HISS run on TaAuPtPd (space group I-4m2) finished: density of states N(E) averaged over approximately E_F ± 0.2 eV = 0.574 states/eV per atom, mean magnitude of the group velocity on the Fermi surface = 3.315 10⁵ m/s
PBEsol run on MgRh2In (space group Fm-3m) finished: density of states N(E) averaged over approximately E_F ± 0.2 eV = 0.333 states/eV per atom, mean magnitude of the group velocity on the Fermi surface = 6.887 10⁵ m/s
r²SCAN+D3(BJ)-ATM run on NbZr2 (space group No. 191) finished: density of states N(E) averaged over approximately E_F ± 0.2 eV = 1.194 states/eV per atom, mean magnitude of the group velocity on the Fermi surface = 3.401 10⁵ m/s
optPBE-vdW run on Hf2RhZn (space group Fm-3m) finished: density of states N(E) averaged over approximately E_F ± 0.2 eV = 0.886 states/eV per atom, mean magnitude of the group velocity on the Fermi surface = 3.759 10⁵ m/s
MS2 run on CuInSb (space group No. 156) finished: density of states N(E) averaged over approximately E_F ± 0.2 eV = 0.417 states/eV per atom, mean magnitude of the group velocity on the Fermi surface = 10.58 10⁵ m/s
WC run on InPd (space group No. 194) finished: density of states N(E) averaged over approximately E_F ± 0.2 eV = 0.350 states/eV per atom, mean magnitude of the group velocity on the Fermi surface = 9.284 10⁵ m/s
PBEsol run on Sc2PdAg (space group No. 123) finished: density of states N(E) averaged over approximately E_F ± 0.2 eV = 0.848 states/eV per atom, mean magnitude of the group velocity on the Fermi surface = 4.516 10⁵ m/s, Voigt–Reuss–Hill shear modulus = 32.10 GPa, Young's modulus (Voigt–Reuss–Hill average) = 87.42 GPa, elastic stiffness c11 = 133.3 GPa, elastic stiffness c12 = 91.64 GPa
LDA run on Ta4ZnGeC2 (space group No. 187) finished: density of states N(E) averaged over approximately E_F ± 0.2 eV = 0.409 states/eV per atom
r2SCAN run on TiWN (space group No. 74) finished: density of states N(E) averaged over approximately E_F ± 0.2 eV = 0.485 states/eV per atom, free-carrier plasma energy averaged over all directions = 4.098 eV, mean ρ_0 × λ over crystal directions = 12.85 10⁻¹⁶ Ω m²
LDA run on V2GaC (space group P63/mmc) finished: density of states N(E) averaged over approximately E_F ± 0.2 eV = 0.551 states/eV per atom
HSE12s run on TaVRu2 (space group No. 123), on the lattice of ZrVRu2 finished: density of states N(E) averaged over approximately E_F ± 0.2 eV = 0.313 states/eV per atom, spin polarization P close to the Fermi level = 59.15 %, largest on-site spin moment = 2.062 μ_B
HSE06 run on Hf3Pt2Au (space group No. 123) finished: density of states N(E) averaged over approximately E_F ± 0.2 eV = 0.625 states/eV per atom
PBEsol+SOC run on Sm2ZnGa (space group No. 123) finished: density of states N(E) averaged over approximately E_F ± 0.2 eV = 4.137 states/eV per atom, largest on-site spin moment = 5.438 μ_B, largest single-atom μ_orb (magnitude) = 1.671 μ_B
HSE03 run on ZrPdGe (space group No. 189) finished: density of states N(E) averaged over approximately E_F ± 0.2 eV = 0.225 states/eV per atom
LDA (VWN) run on SrLaInSn (space group No. 216) finished: density of states N(E) averaged over approximately E_F ± 0.2 eV = 0.721 states/eV per atom, mean magnitude of the group velocity on the Fermi surface = 5.332 10⁵ m/s
PBEsol run on Ta4Cr3 (space group P6/mmm), +3.6% uniaxial strain along [0001] finished: density of states N(E) averaged over approximately E_F ± 0.2 eV = 0.818 states/eV per atom, total energy per atom referenced to zero strain = 19.13 meV/atom, uniaxial normal stress (compression negative) = 11.02 GPa